Calculated properties

Sc$_{3}$CO$_{2}$ [C2/m] by r2SCAN meta-GGA => formation energy -2.56 eV per atom
Rh$_{3}$In$_{2}$Sn$_{2}$ [C2/m] by r2SCAN meta-GGA => formation energy -0.37 eV per atom
SnP$_{2}$Se$_{6}$ [R3] by r2SCAN meta-GGA => formation energy -0.24 eV per atom
BaSrFe$_{4}$O$_{7}$ [Cc] by r²SCAN+U => formation energy -2.09 eV per atom
Y$_{3}$MnO$_{7}$ [Amm2] by r2SCAN meta-GGA => formation energy -3.17 eV per atom
Rb$_{2}$CdF$_{4}$ [I4/mmm] by r2SCAN meta-GGA => formation energy -2.76 eV per atom
Th$_{2}$S$_{3}$ [Pnma] by r2SCAN meta-GGA => formation energy -2.23 eV per atom; vs experiment: formation enthalpy -262 kcal/mol (298 K)
Cu$_{6}$Ga$_{5}$ [Cm] by r2SCAN meta-GGA => formation energy -0.01 eV per atom
orthorhombic CeVO$_{3}$ by r2SCAN meta-GGA => formation energy -3.25 eV per atom
Ba$_{4}$Nb$_{2}$O$_{9}$ [P321] by r2SCAN meta-GGA => formation energy -3.17 eV per atom
scheelite-type NaYMo$_{2}$O$_{8}$ [I$\bar{4}$] by r2SCAN meta-GGA => formation energy -2.62 eV per atom
Ag2ZrTeO6 [R-3] by r²SCAN+rVV10 => formation energy -1.65 eV per atom
Sr2Cu(OH)6 [P21/c] by r²SCAN+rVV10 => formation energy -1.69 eV per atom
Gd$_{3}$Ni$_{6}$Ga$_{2}$ [Im$\bar{3}$m] by r2SCAN meta-GGA => formation energy -0.48 eV per atom
Sr$_{2}$NiRh [R3m] by r2SCAN meta-GGA => formation energy -0.19 eV per atom
Mn2GaC MAX phase [P63/mmc] by r2SCAN meta-GGA => formation energy -0.17 eV per atom
Sr$_{2}$CuCrO$_{3}$S [P4/nmm] by r2SCAN meta-GGA => formation energy -2.29 eV per atom
LiPrSb [P4/nmm] by r2SCAN meta-GGA => formation energy -1.05 eV per atom
Co3Al2Si [P4/mmm] by DFT (PBEsol) => formation energy -0.63 eV per atom
Ti3CuGa2 [Cmmm] by r2SCAN meta-GGA => formation energy -0.41 eV per atom
LiLaO2 [P21/c] by r2SCAN meta-GGA => formation energy -3.04 eV per atom
YSb$_{3}$Te$_{6}$ [R3m] by r2SCAN meta-GGA => formation energy -0.50 eV per atom
LiHf$_{2}$H$_{6}$ [I4/mmm] by r2SCAN meta-GGA => formation energy -0.50 eV per atom
ScInTe$_{3}$ [Cmc2$_{1}$] by r²SCANh => formation energy -0.98 eV per atom